Computed values

At the PBEsol level, the (010) facet of KCNSe (No. 57) (film 16.7 angstroms in thickness) shows a surface formation energy of 0.18 J m⁻².

According to TPSSh, Sb at the Sn position (Sb_Sn) (site 4 of 5) in Sn₅S₄Se₆ (No. 156) (on 1 of 15 sublattice sites) (remark: doubtful: the step to a band edge, which was taken from another method's bands, may not hold here) has a theoretical energy of the lowest unoccupied state relative to the highest occupied state of 0.000 eV.

At the r2SCAN+D3(BJ) level, the (100) facet of Cs₂ReFBr₅ (No. 107) (film 11.2 angstroms in thickness) (remark: not the ground state) shows an ionization energy of 5.87 eV.

At the HSEsol level, a (001) film of EuVO4 (about 11 Å thick, with Se for the outermost O) (remark: doubtful: the k-mesh, or the interpolation on it, may be too coarse) shows a magnetic moment of 1.12 μB per atom.

According to r2SCAN, Sr at the La position (Sr_La) in La₂IrIn₈ (No. 65) (on 1 of 6 sublattice sites) has a lattice constant a of 6.684 Å, a unit-cell parameter b of 6.708 Å, a unit-cell parameter c of 12.41 Å, a mean distance between the dopant and its 13 nearest neighbours of 3.385 Å and a ΔV/V (per-atom volumes) of 0.226 %.

At the PBEsol level, a neutral vacant Cu site (Vac_Cu) in CaCu₄In (No. 216) (24-atom supercell, referenced to the pure elements) shows a defect formation energy of 1.11 eV.

At the HSE06 level, Hf substituting for Y in Y2PdGa7 (C222) (1 in 6) shows a DOS near EF (about ±0.4 eV) of 0.265 states/eV per atom.

According to PBEsol, the (11-20) surface of MgMoN2 (P63/mmc) (7.2 Å film) has a workfunction of 3.68 eV.